Simulation summary

We ran PBEsol on the band of the bend of OH bonded to Si (the higher in wavenumber of 2 such; one mode per cell) at the reacting site after the step O-HfCl3* + NH3 → O-HfCl2(NH2)* + HCl (earlier: HfCl4 binds at O-H and loses Cl as HCl) on OH-terminated α-cristobalite SiO2(101) with 4.9 single Si-OH groups per nm² (1.6 nm² cell) (remark: not checked against measurements; the product may have lower forms) and found that its integrated IR absorption intensity per cell, polarised along the surface normal is 13 km/mol.
We ran r2SCAN+rVV10 on the band of the Ge-Si stretch of SiH3 bonded to Ge (mixed with the motion of the slab's own bonds; one mode per cell) at the reacting site after the step SiH3Cl(g) → SiH3* + Cl* (at neighbouring atoms of two dimers in one row (bare Ge and bare Ge)) on otherwise H-covered Si(001)-2×1 (2.4 nm² cell) (remark: not checked against measurements; this method's intensities are noisy on Si and Ge, and weak ones by twofold or more; the product may have lower forms) and found that its integrated IR absorption intensity per cell, polarised along the surface normal is 0.0 km/mol.